Calculated properties

## O vacancy with Mg in place of Hf beside it near the interface of amorphous HfO2 on amorphous In2O3, depth in a-In2O3 = 0.6 Å, relative to interface 1
r²SCAN results
remark: one site in one model; the glass itself may hold the carrier; a nearby site is lower; a lower state of another sort isn't counted; involves a charge at which the stack's own anions bond to each other; the same calculation in HSE06 missed its lab check
(+2/0) charge transition level above the VBM of amorphous In2O3: 0.61 eV